tetragonal AgAl2Te4 in #111, neutral N_{i} defect, 28-atom cell, μ_i = μ_i(pure element) / r²SCAN / E_form 0.79 eV
tetragonal V7Pt in #139, (100) slab, 6.3 Å thick film / TASK / calculated bandgap 0.00 eV